orthorhombic La₂Au₃Ga in Pmm2
functional: PET-OMAD-S (machine-learned potential)
remark: doubtful: it relaxed to a cell whose proportions differ from the given one's by over 8%
bulk modulus: 75 GPa

Sc2H2O2SeS in Pm
functional: SevenNet-0 (machine-learned potential)
bulk modulus: 59 GPa

cubic V₆IrGa in Pm3̄
functional: PBEsol
bulk modulus: 222 GPa

tetragonal Na₂Li₂Cl₃Br in P4/mmm
functional: BEEF-vdW
bulk modulus: 26 GPa

orthorhombic Ga₃InAs₂Sb₂ in Pmm2
functional: LDA+SOC
bulk modulus: 59 GPa

cubic MgHg₃Te₄ in P4̄3m
functional: PBEsol
bulk modulus: 40 GPa

cubic Cs₂AgRhF₆ in Fm3̄m
functional: PBEsol
bulk modulus: 52 GPa

tetragonal Al₄NP₂As in P4̄m2
functional: PET-OMat-S (machine-learned potential)
bulk modulus: 91 GPa

Ba3Mg3AsP2H3 in R3
functional: MACE-MPA-0 (machine-learned potential)
bulk modulus: 47 GPa

cubic La₃ScS in Pm3̄m
functional: LDA
bulk modulus: 55 GPa

monoclinic Bi₄TeSe₅ in Cm
functional: PET-OMat-S+D3(BJ) (machine-learned potential)
bulk modulus: 35 GPa

tetragonal IrNi₂MgB in P4/mmm
functional: PBEsol
bulk modulus: 190 GPa